Relaxed structures from a DFT study of atomic H adsorbed on Si-terminated MnP-type RhSi(011) (axes b < a < c) precovered with 8.8 CH3 per nm²

They can include metastable forms and reference structures, such as a clean host or a free molecule. Learned potentials proposed many of the starting structures, and made any amorphous part.

A slab (C14H43Rh48Si48), relaxed in rev-vdW-DF2 with the first 48 atoms held:
153
Lattice="13.2151 0 0 -5.5688 11.9845 0 0 0 22.5" pbc="T T F"
Si 12.645 1.027 6
Si 5.431 1.414 6
Si 7.949 4.023 6
Si 0.735 4.41 6
Si 3.253 7.019 6
Si 9.255 7.406 6
Si -1.443 10.016 6
Si 4.559 10.403 6
Rh 10.353 0.718 6.726
Rh 1.421 2.201 6.726
Rh 5.657 3.714 6.726
Rh 9.94 5.197 6.726
Rh 0.961 6.71 6.726
Rh 5.244 8.194 6.726
Rh -3.735 9.707 6.726
Rh 0.548 11.19 6.726
Rh 3.475 0.243 6.992
Rh 7.711 1.756 6.992
Rh -1.221 3.239 6.992
Rh 3.015 4.752 6.992
Rh 7.298 6.235 6.992
Rh -1.681 7.748 6.992
Rh 2.602 9.231 6.992
Rh 6.838 10.744 6.992
Si 3.701 2.543 7.718
Si 9.702 2.93 7.718
Si -0.995 5.539 7.718
Si 5.006 5.926 7.718
Si 7.524 8.535 7.718
Si 0.31 8.922 7.718
Si 2.828 11.531 7.718
Si -4.386 11.918 7.718
Si 0.161 2.173 8.795
Si 6.162 2.559 8.795
Si 8.68 5.169 8.795
Si 1.466 5.556 8.795
Si 3.984 8.165 8.795
Si -3.23 8.552 8.795
Si -0.712 11.161 8.795
Si 5.289 11.548 8.795
Rh 6.848 0.35 9.521
Rh 11.084 1.863 9.521
Rh 2.152 3.346 9.521
Rh 6.388 4.859 9.521
Rh -2.544 6.343 9.521
Rh 1.692 7.856 9.521
Rh 5.975 9.339 9.521
Rh -3.004 10.852 9.521
Rh 4.225 1.378 9.735
Rh -0.461 4.383 9.707
Rh 3.734 5.912 9.749
Rh 8.049 7.373 9.705
Rh 3.342 10.371 9.744
Rh 8.463 2.974 9.769
Rh -0.959 8.91 9.767
Rh 7.585 11.937 9.787
Si 9.092 0.732 10.457
Si 1.97 1.087 10.47
Si 4.406 3.715 10.466
Si 10.491 4.087 10.462
Si -0.289 6.704 10.473
Si 5.767 7.056 10.462
Si 8.25 9.685 10.461
Si 1.062 10.066 10.487
Si 9.425 6.335 11.649
Si 4.737 9.352 11.626
Si -2.491 9.757 11.63
Si 5.657 0.421 11.653
Si 11.59 0.79 11.678
Si 0.925 3.371 11.652
Si 6.912 3.782 11.705
Si 2.212 6.801 11.651
Rh 7.676 1.557 12.179
Rh -1.406 3.128 12.152
Rh 7.103 6.133 12.178
Rh 6.701 10.525 12.219
Rh 3.351 0.049 12.284
Rh 2.881 4.573 12.318
Rh -1.842 7.532 12.31
Rh 2.467 9.091 12.344
Rh 0.607 1.079 12.448
Rh 4.945 2.596 12.394
Rh 0.263 5.604 12.407
Rh 4.486 7.097 12.399
Rh 8.781 8.576 12.434
Rh -0.21 10.108 12.433
Rh 4.09 11.559 12.38
Rh 9.13 4.069 12.494
Si 9.834 1.884 13.3
Si 2.7 2.226 13.286
Si 5.185 4.905 13.27
Si -1.97 5.187 13.29
Si 0.438 7.925 13.301
Si 6.514 8.245 13.282
Si -4.318 10.906 13.309
Si 1.821 11.341 13.262
H 6.149 10.79 13.7
C -2.725 7.96 14.243
C -1.406 11.42 14.211
C 2.228 5.086 14.309
H 9.365 7.981 14.314
H -0.813 10.459 14.303
C 3.249 8.859 14.351
C -0.03 1.589 14.457
C 8.568 4.473 14.538
H 1.159 4.866 14.504
H 2.41 6.146 14.495
H 4.105 9.528 14.499
H 4.811 0.232 14.586
H 12.275 1.012 14.626
H -0.229 2.657 14.607
H 3.588 7.826 14.558
H -2.348 8.917 14.611
H 7.649 3.902 14.697
H 8.387 5.539 14.736
H -2.226 11.247 14.909
H 2.804 4.501 15.026
H -2.461 7.174 14.952
H 2.473 9.102 15.078
H 0.734 1.267 15.162
C 9.976 1.608 15.184
C 2.885 2.192 15.188
H 9.344 4.099 15.206
C 5.39 4.902 15.171
C -1.67 5.032 15.18
C 0.402 7.897 15.214
C 6.413 8.27 15.191
C -4.425 10.739 15.215
C 1.699 11.565 15.154
H 6.941 0.611 15.366
H 10.257 0.567 15.401
H 3.882 2.579 15.444
H -1.608 3.96 15.411
H -0.698 5.478 15.426
H 2.833 1.159 15.549
H 6.301 5.443 15.453
H 7.72 10.819 15.45
H 8.981 1.788 15.618
H 5.453 3.887 15.59
H 4.535 5.415 15.636
H -0.568 7.521 15.556
H 5.621 7.604 15.554
H 7.371 7.918 15.607
H 0.517 8.914 15.614
H 6.223 9.278 15.58
H -4.066 9.771 15.585
H 1 10.873 15.642
H 2.692 11.43 15.605
H 10.696 2.268 15.685
H 2.134 2.78 15.73
H 1.188 7.27 15.657
H -2.43 5.468 15.843
H -3.915 11.531 15.777

A slab (C14H43Rh48Si48), relaxed in rev-vdW-DF2 with the first 48 atoms held:
153
Lattice="13.2151 0 0 -5.5688 11.9845 0 0 0 22.5" pbc="T T F"
Si 12.645 1.027 6
Si 5.431 1.414 6
Si 7.949 4.023 6
Si 0.735 4.41 6
Si 3.253 7.019 6
Si 9.255 7.406 6
Si -1.443 10.016 6
Si 4.559 10.403 6
Rh 10.353 0.718 6.726
Rh 1.421 2.201 6.726
Rh 5.657 3.714 6.726
Rh 9.94 5.197 6.726
Rh 0.961 6.71 6.726
Rh 5.244 8.194 6.726
Rh -3.735 9.707 6.726
Rh 0.548 11.19 6.726
Rh 3.475 0.243 6.992
Rh 7.711 1.756 6.992
Rh -1.221 3.239 6.992
Rh 3.015 4.752 6.992
Rh 7.298 6.235 6.992
Rh -1.681 7.748 6.992
Rh 2.602 9.231 6.992
Rh 6.838 10.744 6.992
Si 3.701 2.543 7.718
Si 9.702 2.93 7.718
Si -0.995 5.539 7.718
Si 5.006 5.926 7.718
Si 7.524 8.535 7.718
Si 0.31 8.922 7.718
Si 2.828 11.531 7.718
Si -4.386 11.918 7.718
Si 0.161 2.173 8.795
Si 6.162 2.559 8.795
Si 8.68 5.169 8.795
Si 1.466 5.556 8.795
Si 3.984 8.165 8.795
Si -3.23 8.552 8.795
Si -0.712 11.161 8.795
Si 5.289 11.548 8.795
Rh 6.848 0.35 9.521
Rh 11.084 1.863 9.521
Rh 2.152 3.346 9.521
Rh 6.388 4.859 9.521
Rh -2.544 6.343 9.521
Rh 1.692 7.856 9.521
Rh 5.975 9.339 9.521
Rh -3.004 10.852 9.521
Rh -0.478 4.38 9.719
Rh 3.355 10.375 9.712
Rh 7.56 11.895 9.747
Rh 4.221 1.384 9.755
Rh 8.427 2.908 9.762
Rh 3.766 5.964 9.762
Rh 8.052 7.378 9.753
Rh -0.961 8.909 9.753
Si 10.442 4.082 10.436
Si 9.104 0.699 10.49
Si 1.948 1.067 10.475
Si 4.404 3.719 10.467
Si -0.291 6.711 10.461
Si 5.797 7.076 10.48
Si 8.237 9.703 10.476
Si 1.073 10.057 10.467
Si 11.619 0.765 11.608
Si 6.904 3.767 11.638
Si 9.478 6.392 11.624
Si 4.745 9.345 11.646
Si 5.643 0.383 11.653
Si 0.964 3.405 11.654
Si 2.216 6.779 11.689
Si -2.464 9.818 11.654
Rh -1.34 3.06 12.181
Rh 2.968 4.56 12.162
Rh 2.428 9.118 12.173
Rh 7.597 1.573 12.342
Rh 7.196 6.036 12.298
Rh -1.808 7.586 12.326
Rh 6.697 10.548 12.304
Rh 3.358 0.111 12.364
Rh 0.669 1.107 12.388
Rh 4.96 2.596 12.421
Rh 9.222 4.111 12.416
Rh 0.258 5.585 12.38
Rh 8.794 8.609 12.424
Rh -0.186 10.093 12.412
Rh 4.442 7.063 12.466
Rh 4.108 11.588 12.454
Si 9.898 1.942 13.273
Si 2.64 2.357 13.264
Si 5.086 4.902 13.326
Si -1.942 5.216 13.262
Si 0.479 7.889 13.273
Si 6.545 8.205 13.301
Si -4.244 10.937 13.296
Si 1.851 11.213 13.296
H -0.808 2.672 13.647
C 8.037 5.438 14.219
C 5.861 11.086 14.234
C 6.918 2.087 14.325
H 8.655 4.495 14.301
C -2.584 8.056 14.287
H 5.815 2.047 14.447
H -3.696 8.139 14.379
H 4.738 11.095 14.354
C -1.496 11.819 14.386
H 11.809 0.08 14.54
H 5.024 0.349 14.528
C 3.79 7.556 14.472
H 7.231 3.102 14.572
H 8.675 6.24 14.598
H 2.882 6.973 14.636
H 3.586 8.624 14.62
H -2.174 9.017 14.606
H -1.342 10.756 14.638
H 7.224 5.247 14.923
H -2.3 7.284 15.004
H 6.171 10.338 14.961
H 3.344 0.245 15.09
H 7.331 1.397 15.061
C 2.237 2.627 15.111
C 10.039 1.898 15.18
H 1.841 3.651 15.211
C 4.973 4.724 15.228
C -1.861 5.057 15.166
H 4.554 7.235 15.177
C 0.6 7.753 15.176
C 6.701 8.136 15.214
C -4.277 10.91 15.204
C 1.864 11.021 15.2
H -1.527 4.034 15.378
H 2.346 10.055 15.403
H 1.468 1.932 15.475
H 11.09 1.944 15.496
H 3.902 4.827 15.459
H 0.73 6.707 15.49
H 6.639 7.09 15.534
H 7.691 8.506 15.51
H 9.6 0.983 15.598
H 9.515 2.76 15.617
H 5.305 3.739 15.579
H -1.123 5.746 15.597
H -0.331 8.134 15.621
H 1.432 8.332 15.588
H -3.44 10.35 15.64
H 8.007 10.461 15.559
H 0.854 10.992 15.635
H -4.237 11.935 15.598
H 10.392 5.216 15.675
H 2.447 11.789 15.725
H 3.127 2.539 15.752
H 5.503 5.491 15.809
H 5.94 8.693 15.774

A slab (C14H43Rh48Si48), relaxed in rev-vdW-DF2 with the first 48 atoms held:
153
Lattice="13.2151 0 0 -5.5688 11.9845 0 0 0 22.5" pbc="T T F"
Si 12.645 1.027 6
Si 5.431 1.414 6
Si 7.949 4.023 6
Si 0.735 4.41 6
Si 3.253 7.019 6
Si 9.255 7.406 6
Si -1.443 10.016 6
Si 4.559 10.403 6
Rh 10.353 0.718 6.726
Rh 1.421 2.201 6.726
Rh 5.657 3.714 6.726
Rh 9.94 5.197 6.726
Rh 0.961 6.71 6.726
Rh 5.244 8.194 6.726
Rh -3.735 9.707 6.726
Rh 0.548 11.19 6.726
Rh 3.475 0.243 6.992
Rh 7.711 1.756 6.992
Rh -1.221 3.239 6.992
Rh 3.015 4.752 6.992
Rh 7.298 6.235 6.992
Rh -1.681 7.748 6.992
Rh 2.602 9.231 6.992
Rh 6.838 10.744 6.992
Si 3.701 2.543 7.718
Si 9.702 2.93 7.718
Si -0.995 5.539 7.718
Si 5.006 5.926 7.718
Si 7.524 8.535 7.718
Si 0.31 8.922 7.718
Si 2.828 11.531 7.718
Si -4.386 11.918 7.718
Si 0.161 2.173 8.795
Si 6.162 2.559 8.795
Si 8.68 5.169 8.795
Si 1.466 5.556 8.795
Si 3.984 8.165 8.795
Si -3.23 8.552 8.795
Si -0.712 11.161 8.795
Si 5.289 11.548 8.795
Rh 6.848 0.35 9.521
Rh 11.084 1.863 9.521
Rh 2.152 3.346 9.521
Rh 6.388 4.859 9.521
Rh -2.544 6.343 9.521
Rh 1.692 7.856 9.521
Rh 5.975 9.339 9.521
Rh -3.004 10.852 9.521
Rh 4.233 1.401 9.707
Rh -0.467 4.379 9.745
Rh 8.052 7.383 9.72
Rh -0.964 8.898 9.739
Rh 3.346 10.366 9.743
Rh 8.46 2.955 9.772
Rh 3.74 5.912 9.76
Rh 7.56 11.905 9.772
Si 9.118 0.712 10.445
Si 1.941 1.078 10.448
Si 4.41 3.712 10.479
Si 10.494 4.08 10.477
Si -0.284 6.707 10.474
Si 5.772 7.063 10.479
Si 8.236 9.695 10.501
Si 1.075 10.049 10.466
Si 5.596 0.373 11.638
Si 0.958 3.389 11.623
Si 9.439 6.353 11.648
Si 11.59 0.768 11.654
Si 6.909 3.818 11.651
Si 2.238 6.803 11.65
Si 4.783 9.385 11.659
Si -2.467 9.794 11.651
Rh 3.302 0.143 12.136
Rh 7.569 1.565 12.174
Rh 7.125 6.135 12.197
Rh -1.333 3.045 12.287
Rh 2.902 4.572 12.331
Rh -1.823 7.551 12.296
Rh 2.49 9.086 12.343
Rh 0.68 1.13 12.426
Rh 4.986 2.592 12.434
Rh 0.276 5.602 12.415
Rh 4.511 7.108 12.421
Rh -0.204 10.076 12.375
Rh 6.732 10.572 12.366
Rh 4.053 11.589 12.4
Rh 9.133 4.067 12.455
Rh 8.805 8.59 12.455
Si 9.753 1.894 13.308
Si 2.768 2.213 13.288
Si 5.177 4.919 13.295
Si -1.979 5.203 13.295
Si 0.453 7.922 13.286
Si 6.551 8.239 13.307
Si -4.148 10.95 13.275
Si 1.741 11.309 13.262
H 6.636 2.047 13.482
C -0.478 2.438 14.206
C -2.654 8.067 14.231
H 0.147 1.499 14.304
C 2.128 5.047 14.296
H 9.437 8.093 14.346
H 1.016 5.107 14.384
C 3.204 8.802 14.362
C 6.16 11.069 14.384
C 8.465 4.527 14.465
H -2.262 9.037 14.546
H 4.114 9.381 14.521
H 11.924 0.14 14.571
H 0.149 3.245 14.593
H 7.558 3.936 14.613
H 8.254 5.593 14.633
H 2.518 6.021 14.599
H 3.438 7.746 14.593
H 5.09 10.89 14.576
H 11.917 2.238 14.898
H 2.433 4.292 15.023
H -2.36 7.308 14.952
H 2.445 9.138 15.071
H 6.728 10.472 15.099
C 1.386 11.529 15.126
C 9.655 1.688 15.206
C 2.848 2.044 15.189
H 9.224 4.198 15.172
C 5.277 4.82 15.201
C -1.838 5.112 15.207
C 0.416 7.87 15.195
C 6.56 8.077 15.211
C -3.925 10.894 15.174
H 6.531 0.549 15.272
H 3.272 1.048 15.379
H 8.587 1.792 15.447
H 6.841 7.042 15.44
H -2.857 10.969 15.42
H 9.984 0.693 15.532
H 5.24 3.775 15.539
H 11.293 4.063 15.51
H -0.844 5.458 15.519
H -0.504 7.388 15.534
H 0.654 10.797 15.492
H 3.524 2.782 15.64
H 6.197 5.261 15.595
H 4.424 5.361 15.638
H 1.265 7.326 15.626
H 0.421 8.888 15.609
H -4.311 9.967 15.617
H -4.441 11.745 15.642
H 1.874 2.107 15.697
H 5.582 8.274 15.673
H 7.305 8.731 15.685
H 2.298 11.446 15.734
H 10.197 2.437 15.799
H -2.595 5.673 15.768

A slab (C14H43Rh48Si48), relaxed in rev-vdW-DF2 with the first 48 atoms held:
153
Lattice="13.2151 0 0 -5.5688 11.9845 0 0 0 22.5" pbc="T T F"
Si 12.645 1.027 6
Si 5.431 1.414 6
Si 7.949 4.023 6
Si 0.735 4.41 6
Si 3.253 7.019 6
Si 9.255 7.406 6
Si -1.443 10.016 6
Si 4.559 10.403 6
Rh 10.353 0.718 6.726
Rh 1.421 2.201 6.726
Rh 5.657 3.714 6.726
Rh 9.94 5.197 6.726
Rh 0.961 6.71 6.726
Rh 5.244 8.194 6.726
Rh -3.735 9.707 6.726
Rh 0.548 11.19 6.726
Rh 3.475 0.243 6.992
Rh 7.711 1.756 6.992
Rh -1.221 3.239 6.992
Rh 3.015 4.752 6.992
Rh 7.298 6.235 6.992
Rh -1.681 7.748 6.992
Rh 2.602 9.231 6.992
Rh 6.838 10.744 6.992
Si 3.701 2.543 7.718
Si 9.702 2.93 7.718
Si -0.995 5.539 7.718
Si 5.006 5.926 7.718
Si 7.524 8.535 7.718
Si 0.31 8.922 7.718
Si 2.828 11.531 7.718
Si -4.386 11.918 7.718
Si 0.161 2.173 8.795
Si 6.162 2.559 8.795
Si 8.68 5.169 8.795
Si 1.466 5.556 8.795
Si 3.984 8.165 8.795
Si -3.23 8.552 8.795
Si -0.712 11.161 8.795
Si 5.289 11.548 8.795
Rh 6.848 0.35 9.521
Rh 11.084 1.863 9.521
Rh 2.152 3.346 9.521
Rh 6.388 4.859 9.521
Rh -2.544 6.343 9.521
Rh 1.692 7.856 9.521
Rh 5.975 9.339 9.521
Rh -3.004 10.852 9.521
Rh 4.225 1.386 9.712
Rh 8.039 7.366 9.736
Rh 3.348 10.371 9.742
Rh 7.561 11.91 9.728
Rh 8.432 2.915 9.752
Rh -0.476 4.382 9.762
Rh 3.737 5.907 9.767
Rh -0.93 8.958 9.763
Si 8.246 9.702 10.426
Si 9.099 0.721 10.46
Si 1.94 1.066 10.466
Si 4.415 3.696 10.492
Si 10.458 4.067 10.489
Si -0.295 6.716 10.468
Si 5.763 7.062 10.475
Si 1.091 10.077 10.475
Si 5.615 0.368 11.64
Si 0.945 3.369 11.632
Si 6.929 3.805 11.64
Si 2.216 6.761 11.622
Si 4.759 9.392 11.611
Si 11.607 0.827 11.65
Si 9.477 6.386 11.669
Si -2.488 9.763 11.692
Rh 3.296 0.123 12.168
Rh -1.733 7.544 12.167
Rh 6.725 10.593 12.207
Rh 7.565 1.567 12.306
Rh -1.331 3.082 12.345
Rh 2.886 4.559 12.329
Rh 7.184 6.087 12.331
Rh 2.48 9.034 12.279
Rh 0.683 1.108 12.415
Rh 9.208 4.095 12.422
Rh 0.283 5.586 12.427
Rh 4.508 7.118 12.43
Rh 8.762 8.582 12.367
Rh 4.083 11.593 12.387
Rh 4.979 2.606 12.458
Rh -0.264 10.073 12.466
Si -4.245 10.884 13.246
Si 9.847 1.901 13.294
Si 2.733 2.209 13.29
Si 5.163 4.942 13.302
Si -2.001 5.33 13.284
Si 0.373 7.916 13.324
Si 6.521 8.331 13.257
Si 1.849 11.201 13.285
H 6.265 10.948 13.695
C 6.718 2.079 14.236
C 3.31 8.413 14.201
C -0.588 2.653 14.33
C 2.033 5.036 14.263
H 0.916 5.149 14.33
C 7.942 5.841 14.338
H 3.914 7.458 14.291
H 5.595 2.13 14.357
H -0.417 1.573 14.523
H 0.341 3.193 14.516
H 8.299 4.81 14.538
H 8.783 6.525 14.496
C -0.903 10.634 14.465
H 7.125 3.038 14.565
H 2.462 5.972 14.626
H 3.952 9.211 14.58
H -1.101 11.706 14.586
H -1.814 10.063 14.662
H 2.495 8.225 14.902
H 6.997 1.308 14.951
H 2.242 4.238 14.98
H -1.331 2.991 15.054
H 7.16 6.063 15.065
C -4.192 10.742 15.149
C 9.871 1.748 15.196
C 2.751 1.998 15.195
C 5.128 4.874 15.212
C -2.143 5.45 15.187
C 0.271 7.774 15.229
C 6.429 8.508 15.158
H -0.131 10.335 15.172
C 2.085 11.09 15.185
H 3.262 1.043 15.385
H 6.047 9.503 15.42
H 3.135 11.33 15.409
H 10.645 1.04 15.529
H 8.901 1.384 15.544
H 4.21 4.372 15.534
H -2.461 6.461 15.478
H -0.802 7.856 15.46
H -3.978 9.711 15.468
H 1.921 10.056 15.502
H 8.024 11.015 15.525
H 1.744 1.93 15.63
H 5.978 4.337 15.649
H 10.344 4.736 15.595
H 5.109 5.887 15.641
H 0.632 6.813 15.616
H 5.788 7.754 15.633
H 7.438 8.414 15.584
H -3.453 11.405 15.61
H 10.057 2.714 15.688
H 3.316 2.77 15.733
H -1.165 5.256 15.653
H 0.775 8.576 15.782
H 1.441 11.725 15.805

A slab (C14H43Rh48Si48), relaxed in rev-vdW-DF2 with the first 48 atoms held:
153
Lattice="13.2151 0 0 -5.5688 11.9845 0 0 0 22.5" pbc="T T F"
Si 12.645 1.027 6
Si 5.431 1.414 6
Si 7.949 4.023 6
Si 0.735 4.41 6
Si 3.253 7.019 6
Si 9.255 7.406 6
Si -1.443 10.016 6
Si 4.559 10.403 6
Rh 10.353 0.718 6.726
Rh 1.421 2.201 6.726
Rh 5.657 3.714 6.726
Rh 9.94 5.197 6.726
Rh 0.961 6.71 6.726
Rh 5.244 8.194 6.726
Rh -3.735 9.707 6.726
Rh 0.548 11.19 6.726
Rh 3.475 0.243 6.992
Rh 7.711 1.756 6.992
Rh -1.221 3.239 6.992
Rh 3.015 4.752 6.992
Rh 7.298 6.235 6.992
Rh -1.681 7.748 6.992
Rh 2.602 9.231 6.992
Rh 6.838 10.744 6.992
Si 3.701 2.543 7.718
Si 9.702 2.93 7.718
Si -0.995 5.539 7.718
Si 5.006 5.926 7.718
Si 7.524 8.535 7.718
Si 0.31 8.922 7.718
Si 2.828 11.531 7.718
Si -4.386 11.918 7.718
Si 0.161 2.173 8.795
Si 6.162 2.559 8.795
Si 8.68 5.169 8.795
Si 1.466 5.556 8.795
Si 3.984 8.165 8.795
Si -3.23 8.552 8.795
Si -0.712 11.161 8.795
Si 5.289 11.548 8.795
Rh 6.848 0.35 9.521
Rh 11.084 1.863 9.521
Rh 2.152 3.346 9.521
Rh 6.388 4.859 9.521
Rh -2.544 6.343 9.521
Rh 1.692 7.856 9.521
Rh 5.975 9.339 9.521
Rh -3.004 10.852 9.521
Rh 8.053 7.381 9.711
Rh -0.966 8.897 9.738
Rh 3.354 10.381 9.72
Rh 4.256 1.428 9.755
Rh 8.451 2.954 9.785
Rh -0.467 4.379 9.75
Rh 3.744 5.919 9.757
Rh 7.564 11.905 9.776
Si 1.069 10.061 10.431
Si 9.089 0.716 10.502
Si 1.957 1.066 10.469
Si 4.421 3.736 10.469
Si 10.49 4.083 10.486
Si -0.287 6.703 10.475
Si 5.776 7.069 10.455
Si 8.242 9.694 10.495
Si 11.61 0.769 11.645
Si 0.956 3.37 11.623
Si 2.236 6.761 11.607
Si 4.811 9.395 11.632
Si 5.638 0.346 11.681
Si 6.911 3.776 11.681
Si 9.445 6.362 11.668
Si -2.467 9.78 11.67
Rh 3.307 0.114 12.168
Rh 7.096 6.122 12.167
Rh 2.497 9.063 12.182
Rh 7.648 1.528 12.251
Rh -1.335 3.049 12.307
Rh 2.912 4.559 12.303
Rh -1.784 7.553 12.322
Rh 0.685 1.119 12.437
Rh 0.293 5.588 12.416
Rh 4.494 7.134 12.42
Rh 8.796 8.574 12.431
Rh -0.18 10.053 12.365
Rh 6.745 10.563 12.362
Rh 4.098 11.569 12.43
Rh 4.995 2.503 12.453
Rh 9.129 4.074 12.469
Si 9.819 1.909 13.325
Si 2.774 2.197 13.316
Si 5.147 4.93 13.276
Si -1.977 5.234 13.3
Si 0.53 7.91 13.252
Si 6.546 8.221 13.308
Si -4.145 10.92 13.286
Si 1.835 11.156 13.266
H 3.369 8.354 13.467
C -0.478 2.45 14.22
H 0.096 1.479 14.315
C 2.127 5.075 14.262
C -2.336 8.117 14.334
H 6.982 1.845 14.377
C 5.884 1.996 14.362
H 1.012 5.114 14.359
C 6.078 11.003 14.366
C 8.46 4.561 14.476
H 2.509 6.058 14.549
H -2.128 9.18 14.484
H 11.741 0.088 14.557
H 0.19 3.236 14.578
H 7.529 4.013 14.631
H 8.287 5.634 14.636
H -3.407 7.928 14.556
H 5.029 10.695 14.556
H 5.418 1.054 14.668
H 11.928 2.303 14.937
H 2.439 4.334 14.999
H -1.749 7.54 15.048
H 5.669 2.793 15.076
C 0.766 7.926 15.147
H 6.705 10.469 15.081
C 9.708 1.724 15.232
C 2.748 2.062 15.22
H 9.207 4.206 15.184
C 5.125 5.09 15.179
C -1.873 5.203 15.208
C 6.533 8.098 15.21
C -3.952 10.847 15.187
C 1.709 11.159 15.17
H 3.103 1.048 15.448
H 4.677 6.067 15.413
H 1.83 8.08 15.374
H 8.658 1.91 15.5
H -0.893 5.588 15.523
H 6.74 7.055 15.475
H 2.358 10.347 15.534
H -2.895 10.975 15.459
H 0.683 10.951 15.505
H 7.606 0.114 15.626
H 9.968 0.71 15.561
H 11.269 4.17 15.566
H 6.124 5.056 15.631
H 0.434 7.005 15.642
H 5.559 8.377 15.642
H 0.206 8.768 15.578
H -4.29 9.889 15.605
H 1.757 2.188 15.674
H 3.446 2.758 15.701
H 4.505 4.321 15.654
H -2.65 5.794 15.707
H 7.309 8.721 15.674
H -4.525 11.658 15.66
H 10.305 2.438 15.815

A slab (C14H42Rh48Si48), relaxed in rev-vdW-DF2 with the first 48 atoms held:
152
Lattice="13.2151 0 0 -5.5688 11.9845 0 0 0 22.5" pbc="T T F"
Si 12.645 1.027 6
Si 5.431 1.414 6
Si 7.949 4.023 6
Si 0.735 4.41 6
Si 3.253 7.019 6
Si 9.255 7.406 6
Si -1.443 10.016 6
Si 4.559 10.403 6
Rh 10.353 0.718 6.726
Rh 1.421 2.201 6.726
Rh 5.657 3.714 6.726
Rh 9.94 5.197 6.726
Rh 0.961 6.71 6.726
Rh 5.244 8.194 6.726
Rh -3.735 9.707 6.726
Rh 0.548 11.19 6.726
Rh 3.475 0.243 6.992
Rh 7.711 1.756 6.992
Rh -1.221 3.239 6.992
Rh 3.015 4.752 6.992
Rh 7.298 6.235 6.992
Rh -1.681 7.748 6.992
Rh 2.602 9.231 6.992
Rh 6.838 10.744 6.992
Si 3.701 2.543 7.718
Si 9.702 2.93 7.718
Si -0.995 5.539 7.718
Si 5.006 5.926 7.718
Si 7.524 8.535 7.718
Si 0.31 8.922 7.718
Si 2.828 11.531 7.718
Si -4.386 11.918 7.718
Si 0.161 2.173 8.795
Si 6.162 2.559 8.795
Si 8.68 5.169 8.795
Si 1.466 5.556 8.795
Si 3.984 8.165 8.795
Si -3.23 8.552 8.795
Si -0.712 11.161 8.795
Si 5.289 11.548 8.795
Rh 6.848 0.35 9.521
Rh 11.084 1.863 9.521
Rh 2.152 3.346 9.521
Rh 6.388 4.859 9.521
Rh -2.544 6.343 9.521
Rh 1.692 7.856 9.521
Rh 5.975 9.339 9.521
Rh -3.004 10.852 9.521
Rh 4.223 1.381 9.747
Rh -0.464 4.385 9.693
Rh 3.357 10.377 9.714
Rh 7.556 11.897 9.74
Rh 8.433 2.916 9.771
Rh 3.764 5.964 9.757
Rh 8.052 7.378 9.751
Rh -0.959 8.911 9.755
Si 10.463 4.073 10.45
Si 9.111 0.704 10.5
Si 1.949 1.068 10.468
Si 4.405 3.718 10.455
Si -0.291 6.713 10.461
Si 5.795 7.078 10.482
Si 8.235 9.706 10.475
Si 1.074 10.059 10.471
Si 6.901 3.764 11.648
Si 9.476 6.392 11.624
Si 4.744 9.347 11.649
Si 5.659 0.391 11.66
Si 11.621 0.811 11.651
Si 0.93 3.401 11.684
Si 2.212 6.782 11.689
Si -2.459 9.817 11.654
Rh -1.386 3.142 12.135
Rh 2.959 4.551 12.143
Rh 2.427 9.123 12.179
Rh 7.187 6.044 12.295
Rh -1.81 7.585 12.33
Rh 6.695 10.552 12.297
Rh 3.367 0.11 12.357
Rh 0.669 1.096 12.372
Rh 7.612 1.579 12.363
Rh 4.949 2.595 12.406
Rh 9.203 4.129 12.425
Rh 0.261 5.594 12.38
Rh 8.794 8.612 12.422
Rh -0.181 10.098 12.418
Rh 4.436 7.062 12.469
Rh 4.113 11.587 12.457
Si 9.941 1.964 13.275
Si 2.624 2.348 13.257
Si 5.076 4.891 13.322
Si -1.929 5.21 13.283
Si 0.479 7.892 13.28
Si 6.544 8.207 13.301
Si -4.244 10.936 13.29
Si 1.86 11.223 13.306
C 8.047 5.442 14.213
C 5.857 11.07 14.229
H 8.668 4.501 14.308
C -2.6 8.051 14.287
H 4.732 11.095 14.347
C 7.014 2.085 14.372
H -3.711 8.158 14.371
C -1.491 11.812 14.377
H 11.817 0.055 14.545
H 5.014 0.367 14.527
C 3.789 7.541 14.478
H 5.937 1.929 14.554
H 7.23 3.135 14.567
H 8.68 6.247 14.594
H 2.876 6.962 14.633
H 3.59 8.609 14.635
H -2.175 9.002 14.618
H -1.307 10.75 14.62
H 7.231 5.248 14.911
H -2.342 7.269 15.003
H 6.151 10.311 14.95
H 3.336 0.21 15.083
H 7.559 1.473 15.093
C 2.228 2.616 15.106
C 10.15 1.911 15.175
H 1.885 3.656 15.22
C 4.971 4.694 15.221
C -1.825 5.048 15.184
H 4.548 7.208 15.183
C 0.595 7.76 15.183
C 6.693 8.129 15.214
C -4.281 10.91 15.199
C 1.874 11.044 15.21
H 1.419 1.957 15.448
H 11.216 1.985 15.433
H -1.385 4.058 15.372
H 2.286 10.048 15.422
H 3.904 4.814 15.461
H 0.714 6.713 15.497
H 6.636 7.08 15.525
H 7.679 8.504 15.519
H 8.001 10.461 15.549
H 9.756 0.986 15.616
H 9.632 2.765 15.636
H 5.284 3.695 15.551
H -1.157 5.798 15.625
H -0.333 8.152 15.627
H 1.433 8.331 15.595
H -3.445 10.349 15.636
H -4.243 11.935 15.594
H 10.419 5.095 15.699
H 0.872 11.1 15.66
H 2.521 11.776 15.711
H 3.107 2.47 15.752
H 5.52 5.44 15.811
H 5.925 8.676 15.775
